First-principles data

[rev-vdW-DF2] Zn6 cluster adsorbed on clean MgO(100), most stable configuration found, no reaction with the surface (remark: the same calculation in r2SCAN+rVV10 missed its lab check; a larger cell may hold a lower, longer shape): energy released per atom when isolated adatoms aggregate into the cluster (positive if exothermic) = 0.17 eV, energy to remove one atom from the cluster as an isolated adatom = 0.21 eV, per-atom energy with the bulk metal as zero = 0.77 eV, average energy per atom needed to remove all atoms of the cluster from the surface to vacuum as free atoms = 0.33 eV, fragmentation energy, N → 4 + 2 atoms, both fragments adsorbed = 0.34 eV, fragmentation energy, N → 3 + 3 atoms, both fragments adsorbed = 0.49 eV
[r²SCAN on HSE06 geometries] baddeleyite-type HfO2, carbon–zirconium complex (C(O)–Zr(Hf)), charge +3, spin 1/2, on the O site with 3 Hf at a mean 2.08 Å, about C1 symmetry, nucleus: O with 4 Hf at 2.12 to 2.28 Å, 2.52 Å from the atom with the most spin (remark: in a test radical the isotropic part was over 25% off the all-electron value): ¹⁷O hyperfine coupling (A_xx + A_yy + A_zz)/3 = -15.6 MHz, uniaxial hyperfine constant b of the oxygen-17 nucleus (A∥ = a + 2b) = -3.62 MHz
[PBEsol] clean Si0.25Ge0.75(001)-2×1, band of the wag of PH2 bonded to Si (one mode per cell) at the reacting site after the step PH3(g) → PH2* + H* (at the two atoms of one dimer (bare Si and bare Si)), 2.5 nm² cell (remark: not checked against measurements; the product may have lower forms): absolute IR intensity A per cell (E-field perpendicular to the surface) = 1.3 km/mol
[ωB97M-V//ωB97X-D3(BJ)] the gas-phase protolysis WBr4F + HF → WBr3F2 + HBr (remark: this method missed its lab check on transition metals' reaction enthalpies; strong spin-orbit coupling is left out): heat of reaction ΔH at 298 K = -21.2 kJ/mol, reaction Gibbs energy Δ_rG at 100 °C and 1 bar = -23.4 kJ/mol, reaction Gibbs energy Δ_rG at 200 °C and 1 bar = -24.2 kJ/mol, reaction Gibbs energy Δ_rG at 300 °C and 1 bar = -25.0 kJ/mol, reaction Gibbs energy Δ_rG at 400 °C and 1 bar = -25.8 kJ/mol
[r2SCAN] non-crystalline Ga2O3, Ga atom (bonded to 5 O at 1.86 to 2.08 Å), pristine, quenched model 7 (remark: such values missed their lab check; a learned potential made the glass): C_Q(⁷¹Ga) = -20.2 MHz, η_Q = 0.60
[LAK on r²SCAN geometries] reduced-density amorphous InGaZnO4 (ρ = 5.53 g cm⁻³), O atom (bonded to 1 In, 2 Ga and 1 Zn; 2.48 Å from the defect) at interstitial H (charge +1; as a hydroxyl; nearest metals Zn at 2.4 Å, Ga at 2.7 Å, Zn at 2.8 Å, Ga at 2.8 Å and Zn at 2.9 Å) (remark: such values missed their lab check; a learned potential made the glass): oxygen-17 quadrupolar coupling C_Q = -2.27 MHz
[r2SCAN] amorphous In-Zn oxide (In:Zn = 1:5), O atom (neighbours Zn at 1.86 Å (which has 2 O), Zn at 2.01 Å (4 O), Zn at 2.01 Å (4 O), In at 2.15 Å (5 O); 3.23 Å from the defect) at interstitial H (charge -1; as H on metal; nearest metals Zn at 1.7 Å, Zn at 1.7 Å, Zn at 1.9 Å, Zn at 3.1 Å and Zn at 3.2 Å) (remark: not checked against measurements; a learned potential made the glass; usually not the lowest form at this charge; without the cell's charged background, about 0.2 eV higher per unit of positive charge; with the core hole its sign may differ): initial-state O 1s core-level shift (CLS) from the mean O binding energy in the defect-free film = 0.47 eV, initial-state oxygen 1s core-electron binding energy minus that of the same atom without the defect = 0.46 eV
[rev-vdW-DF2] α-cristobalite SiO2(101) slab bearing 4.9 single silanols (≡Si-OH) per square nanometer of surface, band of the O-H stretch of weakly hydrogen-bonded OH bonded to Si (one mode per cell) at the reacting site before the step O-Ru(EtCp)* + N2H4 → O-Ru(NHNH2)* + EtCpH (earlier: Ru(EtCp)(dmpd) binds at O-H and loses dmpd as Hdmpd; dmpd = 2,4-dimethylpentadienyl), computational cell 1.6 nm² in area: average bond length for the stretching mode = 0.982 Å
[r2SCAN] substitutional Na on the Ta site in amorphous Ta39Al14N47, averaged over sites (remark: a learned potential made the glass): Bader effective charge of Na, positive for electron loss = 0.80 e, volume of the Bader basin of Na = 6.8 Å3, local magnetic moment of Na = 0 μB, distance between Na and the closest atom = 2.21 Å
[RPBE//rev-vdW-DF2] decomposition of surface-bound CH3CH to surface-bound CH3 and CH on aluminum-terminated NiAl(100) (remark: not checked against measurements): ΔE_rxn (species adsorbed separately) = -0.43 eV
[optB86b-vdW] AbC AcB-stacked antiparallel heterobilayer of CdI2-type ZnBr2 (top) and SnS2 (bottom), anion positions in capital letters, lowest plane first, strained to remove the lattice mismatch (remark: not checked against measurements; sensitive to the choice of valence shells): interlayer distance between facing atomic planes = 3.126 Å
[optB88-vdW//rev-vdW-DF2] cyclo[CH2CH2CH2CH2CH2] adsorbed on Pt(111) (remark: the same calculation in rev-vdW-DF2 missed its lab check on binding energies): ΔG_ads (harmonic approximation, 200 °C, 10 Pa) = 0.41 eV, ΔG_ads (harmonic approximation, 300 °C, 10 Pa) = 0.66 eV, ΔG_ads (harmonic approximation, 400 °C, 10 Pa) = 0.89 eV
[r²SCAN ΔSCF on r²SCAN+rVV10 geometries] bare, unpassivated (100) TiN, C atom (bonded to O and S, and to N of the surface) of intact adsorbed COS, adsorbed at an areal density of 0.86/nm² (remark: its lab check passed, but had no case like this): C 1s BE (vs. E_F, one-point calibration to experiment) = 286.93 eV
[RPBE] Co_Ti at the coherent C54-TiSi2(001)/O-terminated SiO2(0001) (α-quartz) interface, interfacial area of 0.59 nm² per solute, 1:1 surface-cell matching, rotated 0.1°, strains of -2.9% and -3.4% applied to SiO2, a the shortest and c the longest lattice axis (remark: the same calculation in r2SCAN missed its lab check; an idealized interface, with no sites tried inside the SiO2; the conductor would break within itself first; the fracture surfaces are metastable; the bare oxygen-rich face may have a lower form): Rice-Wang change in work of separation per solute atom, solute on the TiSi2 fracture surface (negative if embrittling) = -0.94 eV
[HSE06] zincblende GaP [No. 216], substitutional rhenium impurity at the gallium site, most stable geometry for each charge state (remark: not checked against measurements): (1-/0) defect level above the top of the valence band = 1.86 eV, pressure coefficient of ε(0/-1) − E_V = -2 meV/GPa, pressure derivative of the (0/-1) level depth below the conduction-band minimum = -18 meV/GPa
[r2SCAN] amorphous oxide of In and Zn in the atomic ratio 1:2, O atom (bonded to 2 In and 2 Zn; 2.08 Å from the defect) at an O vacancy holding two H (charge +2; as one H on metal and a hydroxyl; the missing O was bonded to 1 In and 3 Zn; nearest metals Zn at 1.7 Å, In at 1.9 Å, Zn at 2.2 Å, Zn at 2.7 Å and In at 3.3 Å) (remark: such values missed their lab check; a learned potential made the glass): oxygen-17 quadrupolar coupling C_Q = 1.49 MHz, η_Q = 0.55
[r²SCAN molecular dynamics] Si0.5Ge0.5(100)-2×1:H (one per dimer atom) after H→Cl exchange at 0.8 per nm², recoil ejection of Cl from the surface, outward normal impulse on an outermost chlorine atom bound to 1 surface silicon atom, 1.22 nm² simulation cell at 0 K (remark: not checked against measurements; from the kinematics of one elastic head-on hit from behind, so not a sputtering threshold): He ion energy at which the maximum energy transfer equals the threshold recoil energy = 13.4 eV, Ne ion energy at which the maximum energy transfer equals the threshold recoil energy = 5.27 eV, Ar ion energy at which the maximum energy transfer equals the threshold recoil energy = 4.89 eV, Kr ion energy at which the maximum energy transfer equals the threshold recoil energy = 5.83 eV, Xe ion energy at which the maximum energy transfer equals the threshold recoil energy = 7.27 eV, threshold electron energy for knock-on ejection = 73.4 keV
[BEEF-vdW on rev-vdW-DF2 geometries] bare (111)-oriented aluminum surface, ordered monolayer of the phosphonic acid C4H11O3P (R-PO(OH)2 → RPO3* + H2, R = butyl), molecules packed at 4.84 per nm², 1 to a cell (remark: this kind of calculation missed its lab check; such changes were mostly too negative; a thicker slab binds a little more weakly; the molecules pull a cation off the surface, and may etch it): overlayer-induced change in work function ΔW = -1.77 eV
[RPBE//rev-vdW-DF2] fluorine-assisted activation H2* + F* → HF* + H* on Ir(211) precovered with 14.6 F per nm², slab area 1.09 × 10⁻¹⁴ cm² per cell (remark: an adsorbed state may be short-lived; the layer rearranges into a lower form than its reference; the layer has a lower arrangement that the search missed; the layer rearranges into a higher form than its reference, and a lower one may exist): reverse activation barrier from the separately adsorbed products = 2.18 eV
[rev-vdW-DF2] SiClCH2CHCH2(ads) → SiCH2CHCH2(ads) + Cl(ads) on NiSi(010) (Ni/Si termination, b < a < c) (remark: not checked against measurements): ΔE_rxn (species adsorbed separately) = 0.08 eV
[HSE06] sapphire (Al2O3), nitrogen–zirconium complex (N(O)–Zr(Al)), charge -1, spin 1/2, about C1 symmetry, nucleus: O with 3 Al at 1.79 to 1.99 Å and 1 Zr at 2.09 Å, 2.09 Å from the atom with the most spin: ¹⁷O principal hyperfine coupling constant (smallest in magnitude) = 5.70 MHz, intermediate-magnitude principal value of the ¹⁷O hyperfine tensor = 6.28 MHz, principal component of A(¹⁷O) with the largest absolute value = -9.78 MHz, core contribution to the ¹⁷O Fermi contact term = 2.78 MHz
[ωB97M-V//ωB97X-D3(BJ) (ωB97X-V for some structures)] the product complex of the gas-phase protolysis RuHF4 + H2 → RuH2F3 + HF, quartet (remark: not checked against measurements): H(298 K) − ΣH(free reactants, 298 K) = 80.5 kJ/mol
[PBEsol with a finer k-mesh on r²SCAN+rVV10 geometries] orthorhombic (Pca2_1) ZrO2(001) ferroelectric capacitor with Al(111) electrodes at zero bias, t_FE = 8 cation layers, Al (fcc) strained to the FE, abrupt interfaces, single domain, P referenced to Fm-3m fluorite (remark: the same calculation in r2SCAN+rVV10 missed its lab check; the electrode is strained by up to 6.5%; includes any change in the interface's bonding): Φ_n(P away from electrode) − Φ_n(P toward electrode) = -0.21 eV
[harmonic transition-state theory on optB88-vdW//rev-vdW-DF2] reaction CpH* → (Cp)* + H* on Al/Cu-terminated η2-CuAl(001) (axes b < c < a) (remark: the same calculation in rev-vdW-DF2 missed its lab check on barriers): log₁₀ of the forward rate constant k_f (s⁻¹) at 200 °C = 6.0, log₁₀ of the forward rate constant k_f (s⁻¹) at 300 °C = 7.3, log₁₀ of the forward rate constant k_f (s⁻¹) at 400 °C = 8.3, log10 of the reverse rate coefficient in s⁻¹ per surface site at 300 °C, for unit coverages of the reacting species = 6.3, log₁₀ of the surface reaction probability per collision from the gas phase at 300 °C = 0.0